{"formula": "orthorhombic Ta2Ti3Zn", "sg": "Cmmm, No. 65", "xc": "r2SCAN", "density [g/cm³]": 9.402, "mean distance to the nearest neighbour [Å]": 2.811, "lattice constant a [Å]": 4.160, "lattice constant b [Å]": 12.79, "lattice constant c [Å]": 3.789, "mean distance from the Ta site to its 14 nearest neighbours [Å]": 3.017}
{"formula": "trigonal ordered Sn0.375Ge0.25Si0.375", "sg": "P3m1, No. 156", "xc": "LDA", "density of states within about 0.2 eV of the Fermi level [states/eV per atom]": 0.182}